Formula	Space group	Case	Functional	Remark	Result
Nb$_{2}$Sn$_{3}$(001)	Cmce	t$_{film}$ = 10.6 Å	HISS	-	calculated E$_{gap}$ 0.00 eV
SrMg$_{2}$Au$_{4}$Al	R$\bar{3}$m	-	MACE-MPA-0 (machine-learned potential)	-	single-crystal elastic constant C44 21.94 GPa; VRH Poisson's ratio 0.328; longitudinal wave speed c$_{L}$ in a polycrystal 2.940 km s⁻¹; transverse wave speed c$_{T}$ in a polycrystalline solid 1.486 km s⁻¹; θ$_{D}$^el 179.0 K
CdI$_{2}$	P$\bar{3}$m1	sheet, 1 ML	HISS+SOC	-	ionization potential 6.95 eV
Pt	-	(10-10) film, ~10 Å thick, outermost Pt replaced by Ir	mBEEF	-	vacuum work function 5.85 eV
spinel Ni$_{2}$GeO$_{4}$	-	substitutional Br impurity at the O site, on 1 of 16 sublattice sites	WC	doubtful: it includes the strain energy of another functional's geometry	substitution energy 3.85 eV
Ca$_{3}$Ni$_{2}$Sn$_{4}$(010)	C2/m	t$_{film}$ = 9.1 Å	GGA-PBEsol	-	mean density of states in a window of roughly ±0.2 eV centred on E$_{F}$ 0.629 states/eV per atom
Mg5Ga4Al4	P-1	neutral Ga vacancy, 26-atom cell	r2SCAN+rVV10	-	mean density of states in a window of roughly ±0.4 eV centred on E$_{F}$ 0.376 states/eV per atom
SrCa3Rh	P-1	neutral Rh vacancy, 30-atom cell, from the pure elements	GGA-PBEsol	-	formation energy E$_{f}$ 1.23 eV
Pt$_{2}$Ni$_{3}$CuAl$_{6}$	Cm	substitutional Co impurity at the Pt site (next to 8 Al, 1 Cu, 4 Ni and 1 Pt), on 1 of 6 sublattice sites	HSE	doubtful: it includes the strain energy of another functional's geometry	substitution energy 1.76 eV
MnNb2S6	C2/m	sheet, 2 layers	rVV10	not the ground state	vacuum work function 5.94 eV
TaIr4Al5	P4/mmm	Ga substituting for Al (site 2 of 3), 1 in 20	r²SCAN	-	cell length a 2.956 angstrom; unit-cell parameter c 16.06 angstrom; average of the 13 shortest interatomic distances from the doping site 2.822 angstrom; per-atom volume change ΔV/V$_{0}$ 0.011 %
Ta$_{2}$MoAlN$_{2}$	P2$_{1}$/m	substitutional Ti impurity at the Ta site (site 1 of 2), on 1 of 8 sublattice sites	HISS	-	mean density of states in a window of roughly ±0.4 eV centred on E$_{F}$ 0.232 states/eV per atom